| compound | system | theory | remark | result |
|---|---|---|---|---|
| pristine m-ZrO2(-111) | ordered monolayer of the carboxylic acid C11H5F17O2 (R-COOH → RCOO* + H*, R = 1H,1H,2H,2H-perfluorodecyl, H* on a surface anion) | r2SCAN+rVV10 on rev-vdW-DF2 geometries | not checked against measurements; a small difference, which magnifies errors | reaction energy per added molecule (on going from 2.25 to 3.38 per nm², negative if favourable) -2.9 eV |
| bare Cu(100) | ordered monolayer of the phosphonic acid C10H6F17O3P (R-PO(OH)2 → RPO3* + H2, R = 1H,1H,2H,2H-perfluorodecyl) | BEEF-vdW on rev-vdW-DF2 geometries | not checked against measurements; a small difference, which magnifies errors | reaction energy per added molecule (on going from 2.25 to 2.63 per nm², negative if favourable) -1.8 eV; reaction energy per added molecule (on going from 2.63 to 3.16 per nm², negative if favourable) -1.6 eV |
| α-cristobalite SiO2(101) with a surface NH2 density of 4.9 nm⁻² | inhibitor layer of butanethiol (bound by BuSH + NH2* → C4H9S* + NH3), 1.63 nm² cell | ωB97M-V//r2SCAN+rVV10 | r2SCAN+rVV10 missed its lab check on layers' densities and losses; the slab has a lower form; this layer may not form | reaction energy per added molecule (from 0 to 0.6 per nm²) -0.21 eV; reaction energy per added molecule (from 0.6 to 1.2 per nm²) -0.24 eV; reaction energy per added molecule (from 1.2 to 1.8 per nm²) -0.27 eV; reaction energy per added molecule (from 1.8 to 2.5 per nm²) -0.14 eV; reaction energy per added molecule (from 2.5 to 3.1 per nm²) -0.24 eV; reaction energy per added molecule (from 3.1 to 3.7 per nm²) -0.35 eV |
| (110) face of bare molybdenum | ordered monolayer of the amine C10H6F17N (R-NH2 → RNH2*, R = 1H,1H,2H,2H-perfluorodecyl) | optB88-vdW on rev-vdW-DF2 geometries | not checked against measurements; a small difference, which magnifies errors | reaction energy per added molecule (on going from 2.38 to 2.86 per nm², negative if favourable) -2.4 eV; reaction energy per added molecule (on going from 2.86 to 3.58 per nm², negative if favourable) -1.7 eV |